formula  symmetry  system  theory  remark  result
amorphous indium gallium oxide with an atomic In:Ga ratio of 3:1  -  O atom (bonded to 4 In at 2.15 to 2.24 Å), defect-free, melt-quenched sample 4  HSE06 on r2SCAN geometries  such values missed their lab check; a learned potential made the glass  quadrupole coupling C_Q of ¹⁷O 1.85 MHz
(0001)-oriented β-Si3N4 with surface concentrations of 6.0 × 10¹⁴ NH2/cm² and 6.0 × 10¹⁴ NH/cm²  -  Al atom (bonded to 3 N, and to N of the surface) of intact adsorbed Al(NMe2)3, coverage 0.67 × 10¹⁴ cm⁻²  HSE06 ΔSCF on r2SCAN+rVV10 geometries  not checked against measurements  core-level Al 2p3/2 binding-energy shift (relative to Al bonded to 3 N in gaseous Al(NMe2)3) -2.13 eV
Mn at the symmetric tilt GB in hcp Ru with boundary plane (10-11) and tilt axis [1-210]  -  replacing Ru, 2.53 solute atoms per nm²  LDA + Landauer transport  the same calculation in r2SCAN missed its lab check on pure metals' clean boundaries; the functionals differ widely on the added resistance; what a magnetic solute adds depends strongly on the functional; the functionals differ on the solute's moment; may not be converged; its magnetic state is unsure  specific resistance of one spin channel alone (spin up) 0.567 fΩ m²; specific resistance of one spin channel alone (spin down) 0.593 fΩ m²
low-density amorphous InGaZnO4 (4.75 g/cm³)  -  O atom (neighbours In at 2.10 Å (which has 5 O), In at 2.11 Å (5 O), In at 2.14 Å (4 O); 2.19 Å from the defect) at an O vacancy holding one H (charge -1; as H on metal; the missing O was bonded to 3 In; nearest metals In at 2.0 Å, In at 2.2 Å, In at 2.3 Å, Ga at 3.2 Å and Zn at 3.6 Å)  HSE06 on r2SCAN geometries  such values missed their lab check; a learned potential made the glass; it may ionize in a larger cell; metals trap two of the electrons, and in HSE06 such forms are almost never as stable as charge +1  quadrupole coupling C_Q of ¹⁷O 3.88 MHz; field-gradient asymmetry η 0.44
monoclinic hafnium oxide  P21/c  N_{i} center, total magnetic moment 0 μB for q = +3 and 1 μB for q = +2  DFT-HSE06  such barriers missed their lab check, and real ones can be far lower  Marcus capture barrier (electron capture at charge +3) 2.22 eV
In-doped Si3Ge (P-4m2, 6.25% of Ge sites substituted, 7.5×10²⁰ cm⁻³)  -  ordered alloy, periodic dopants in charge state q = 0, undoped lattice parameters from r2SCAN, w/o SOC  DFT-r2SCAN  the same calculation in HSE06 missed its lab check  calculated change in the band gap on doping (between the host-like band edges) -0.095 eV
a-MoO3 with 4.1 OH/nm² (Mo native oxide model)  -  reaction O-H* + Mo(NtBu)2(NMe2)2 → O-Mo(NtBu)(NHtBu)(NMe2)2* (Mo(NtBu)2(NMe2)2 = bis(tert-butylimido)bis(dimethylamido)molybdenum), 1.46 nm² surface unit cell  r2SCAN+rVV10  this method missed its lab check on barriers; a lower path may exist; an electron probably moves on adsorption; one patch of a glass that a learned potential made; the adsorbed molecule is an ion  activation barrier (from the adsorbed state) 0.30 eV
reaction Al(EtCp)(CH3)* → Al(CH3)* + (EtCp)* on Al/Co-terminated CoAl(110)  -  -  harmonic transition-state theory on RPBE//rev-vdW-DF2  -  log10 of the forward rate constant in s⁻¹ (200 °C) 9.1; log10 of the forward rate constant in s⁻¹ (300 °C) 9.8; log10 of the forward rate constant in s⁻¹ (400 °C) 10.3; log10 of the backward rate constant in s⁻¹ (300 °C, per site at unit coverages) 4.9
the gas-phase dissociation CuHF → CuF + H  -  -  B2GP-PLYP-D3(BJ)//ωB97X-D3(BJ)  not checked against measurements  bond dissociation energy at 0 K 1.30 eV
Zr at the bcc Mo Σ11 (332)[1-10] symmetric tilt boundary  -  substituted for Mo where the boundary is most open, one solute atom per 0.93 nm² of grain boundary  DFT-r2SCAN  this method missed its lab check  segregation energy from a substitutional site in bulk Mo (negative if bound) -0.81 eV
SF4⁻ + Br dissociation channel of electron attachment to an isolated SF4Br molecule  -  -  ωB97M-V//ωB97X-D3(BJ)  not checked against measurements; a species has a lower, rearranged form; the neutral has a lower form  thermochemical threshold energy at 0 K -2.37 eV
Rh(acac)3 adsorbed on Rh(111) precovered with 15.9 Si per nm²  -  1.57 nm² cell, acac: acetylacetonate  optB88-vdW//rev-vdW-DF2  the same calculation in rev-vdW-DF2 missed its lab check on clean surfaces  adsorption energy (negative if bound) -0.85 eV
gaseous VO2Cl  -  name: chlorodioxovanadium  ωB97M-V//ωB97X-D3(BJ)  not checked against measurements; the double hybrid and the other functionals disagree  vertical ionization energy 11.70 eV; adiabatic ionization energy 11.20 eV
SiMe3Cl adsorbed on bare bixbyite Y2O3(111)  -  coverage 0.52 per nm², intact  r2SCAN+rVV10  at best metastable, as a reacted form is lower in r2SCAN+rVV10  shortest bond from adsorbate Cl to surface Y 3.10 Å; largest change in Si-Cl bond length on adsorption 0.099 Å; largest change in Si-C bond length on adsorption -0.013 Å
AlN (amorphous)  -  reaction Al-N + H2 → Al-H + H-N of one molecule with one Al-N bond, at one 2.04 Å bond picked for a low transition state, with the attacked Al bonded to 4 N, and the leaving N to 4 Al at angles of 87°, 114° and 116° to the bond, in the product  r2SCAN+rVV10  a learned potential made the glass  Bader charge of the attacked Al 2.36 e; Bader charge of the leaving N -2.01 e; Bader charge of the molecule's attacking H -0.75 e; Bader charge of the transferred H 0.35 e
polar orthorhombic (Pca21) HfO2 with La on 6.25% of the cation sites and Ta on 6.25% of the cation sites  -  stress-free, one quasi-random Hf28La2Ta2O64 cell, uniform polarization reversal through the tetragonal structure  r2SCAN+rVV10  this method missed its lab check; real films switch at far lower fields  intrinsic coercive field from the path's steepest slope (forward) 14.2 MV/cm; intrinsic coercive field from the path's steepest slope (backward) 15.1 MV/cm
unmodified tungsten (110)  -  ordered monolayer of the carboxylic acid C12H24O2 (R-COOH → RCOO* + ½ H2, R = undecyl), 4.04 molecules/nm², 2 per cell  rev-vdW-DF2  not checked against measurements  reaction energy per molecule (from the uncoated surface and the gas, negative if favourable) -2.94 eV; reaction energy per area (from the uncoated surface and the gas, negative if favourable) -11.9 eV/nm²; work function of the uncoated surface 5.12 eV
isolated slab with 8 metal-atom layers built from bulk ferroelectric Pca21 ZrO2 in the (011) orientation  -  polar direction c, 38 Å² surface cell with 1 H⁺ attached to the negative face and 1 NH2⁻ to the positive face  HSE06 on r2SCAN+rVV10 geometries  not checked against measurements; sensitive to the arrangement of H  vacuum level at the polarization's positive face minus that at its negative face 1.01 eV
bare TiN(100) versus amorphous SiO2 with 4.1 OH per nm²  -  initial uptake of RuO4 after the inhibitor 1,3-dimethylimidazol-2-ylidene (100 Pa; a layer with a one-molecule gap in each cell wherever it stays, which leaves SiO2 with none), precursor at 10 Pa  transition-state theory on rev-vdW-DF2//r2SCAN+rVV10 (no better than guessing on published processes)  this method missed its lab check on sticking probabilities; first steps on ideal surfaces, not a film's selectivity; one patch of a glass that a learned potential made; the limits are for a further step that takes 1 s or no time; the slab has a lower form; this approach missed its lab check on selectivity; uptake on SiO2 may be too high; uptake on TiN(100) may be too high  lower limit of log10 of the uptake rate on TiN(100) over that on SiO2 (150 °C) 12.2; lower limit of log10 of the uptake rate on TiN(100) over that on SiO2 (250 °C) 10.7; lower limit of log10 of the uptake rate on TiN(100) over that on SiO2 (350 °C) 9.6; upper limit of log10 of the uptake rate on TiN(100) over that on SiO2 (150 °C) 24.7; upper limit of log10 of the uptake rate on TiN(100) over that on SiO2 (250 °C) 23.1; upper limit of log10 of the uptake rate on TiN(100) over that on SiO2 (350 °C) 21.9
gaseous Si(allyl)Me3  -  name: (allyl)trimethylsilane  binary-encounter-Bethe (BEB) theory on Hartree-Fock orbitals with an ωB97M-V threshold  not checked against measurements  electron-impact ionization rate coefficient (Maxwellian electrons, kT = 2 eV) 4.4e-16 m³/s; electron-impact ionization rate coefficient (Maxwellian electrons, kT = 3 eV) 3.5e-15 m³/s; electron-impact ionization rate coefficient (Maxwellian electrons, kT = 5 eV) 2.4e-14 m³/s; electron-impact ionization rate coefficient (Maxwellian electrons, kT = 10 eV) 1.3e-13 m³/s
wurtzite GaN  P63mc  In on Ga's site, neutral, averaged over directions  PBEsol (partly with r2SCAN force constants) + T-matrix and Boltzmann transport  the same calculation in r2SCAN missed its lab check  threshold defect concentration (lowering the lattice thermal conductivity at 300 K by 10%) 1.3e+19 cm⁻³; threshold defect concentration (lowering the lattice thermal conductivity at 300 K by 50%) 2.1e+20 cm⁻³
TaF5 on amorphous Al2O3 with 7.2 OH/nm²  -  0.90 intact molecules per nm²  r2SCAN+rVV10  not checked against measurements; one small patch, and a learned potential made the glass; counts from the monomer, though the vapour can be largely dimers; the surface is metastable, as it has a lower form; a bond of the surface opens  adsorption energy (negative if bound) -2.53 eV
Si(001) with an overlayer of SiO2 (model 2)  -  Si atom (bonded to 1 H at 1.48 Å and 4 O at 1.69 to 1.81 Å; bonded to the added H; 2.6 Å into the amorphous SiO2 from the interface) at interstitial H (charge -1; 3.8 Å into the amorphous SiO2 from the interface) in a stack  r2SCAN ΔSCF on HSE06 geometries  atoms' shifts narrowly missed their lab check; one small model of the interface; the frozen core made Si's shifts 12% too large in test molecules; includes this model's interface dipole  core-level Si 2p binding-energy shift (relative to the mean line inside the Si without the defect) 2.41 eV
thermal ALD of RhAl on Al/Rh-terminated RhAl(110) from Rh(acac)(CO)2, then Al(N(CH3)2)3, then H2  -  doses: 10 Pa for 2 s then 100 Pa for 10 s then 100 Pa for 10 s, with 5 s purges, acac: acetylacetonate  a mean-field microkinetic model on RPBE//rev-vdW-DF2 (worse than guessing on published processes)  this model missed its lab check; the model has no sink for the precursor's carbon, so any that stays limits growth; saturation is unsure, as dense layers rebuild the surface; self-limited growth, off the film's composition, with solid Al2O3 favoured  net Al growth per cycle (400 °C) 1.2 atoms/nm²; net Rh growth per cycle (400 °C) 0.59 atoms/nm²
single gas-phase pair of neutral Be and Br atoms  -  lowest electronic state found, relative to the separated-atom limit  scalar-relativistic PBE0  not checked against measurements  interaction energy (1.4 Å apart) 2.043 eV; interaction energy (1.5 Å apart) -0.459 eV; interaction energy (1.6 Å apart) -2.019 eV
germanium  Fd-3m  ordered B-for-Ge substitution (1 per 16 Ge sites), F-43m Ge15B cell, zero net charge, [111] tensile loading, transverse and shear stresses relaxed  DFT-r2SCAN  -  true tensile stress (at 1% tensile strain) 1.48 GPa; true tensile stress (at 2.5% tensile strain) 3.58 GPa; true tensile stress (at 5% tensile strain) 6.77 GPa; true tensile stress (at 7.5% tensile strain) 9.65 GPa; true tensile stress (at 10% tensile strain) 12.1 GPa; true tensile stress (at 12.5% tensile strain) 13.9 GPa
bromellite (beryllium oxide)  -  Mg_{Be} center, μi = μi(pure element) for every species  r2SCAN with HSE06 band edges  not converged with the cell's size; not checked against measurements  formation energy with Fermi level in mid gap 1.37 eV; most stable charge with Fermi level in mid gap 0.00 e
the reaction Ta(CH3)F4* + H* → TaF4* + CH4* on Al-terminated Al3Ta(110)  -  -  harmonic transition-state theory on r2SCAN+rVV10//rev-vdW-DF2  the same calculation in rev-vdW-DF2 missed its lab check on barriers  log10 of the backward rate constant in s⁻¹ (300 °C, per site at unit coverages) 1.1
the gas-phase reaction AsMe2(nPr) → AsMe2 + nPr  -  -  a collision-limit estimate on CCSD(T)//PBE0-D3(BJ)  not checked against measurements  log10 of an upper bound on the high-pressure rate constant in s⁻¹ (200 °C) -9.5; log10 of an upper bound on the high-pressure rate constant in s⁻¹ (300 °C) -4.4; log10 of an upper bound on the high-pressure rate constant in s⁻¹ (400 °C) -0.8
Ge–H bond oxidation in GeH(GeH3)2-H (Ge cluster model) by aqueous HO2⁻  -  microsolvated by 6 additional waters, 1 mol/L etchant, concerted oxidation  PBE0-D3(BJ)/SMD//B3LYP-D4  this method missed its lab check; ωB97M-V's barriers for Ge and SiGe are far above those from measured etch rates  Gibbs energy barrier at 25 °C (largest rise from the reactants or any minimum reached first) 108.4 kJ/mol; log10 of the Eyring rate per bond in s⁻¹ (25 °C, 1 mol/L of etchant) -6.2
a-SiO2 (4.1 OH/nm²)  -  C atom (in a molecule with no bond to the surface; bonded to 3 H and S) of intact adsorbed MeSO3H, coverage 0.69 × 10¹⁴ cm⁻²  PBEsol ΔSCF on r2SCAN+rVV10 geometries  its lab check passed, but had no case like this; one small patch, and a learned potential made the glass; the surface is metastable, as it has a lower form  core-level C 1s binding energy (from the vacuum level of the adsorbate-free surface, calibrated to one measured line) 290.82 eV
polar orthorhombic (Pca21) ZrO2 with Ti on 6.25% of the cation sites  -  (111) film at -1% biaxial strain, one quasi-random Zr30Ti2O64 cell, single domain, axis 1 the long one and 3 along the polarization as counted from fluorite  r2SCAN+rVV10  -  clamped-ion piezoelectric constant e33 0.67 C/m²; internal-strain part of the piezoelectric constant e33 -2.74 C/m²; clamped-ion elastic constant C33 433 GPa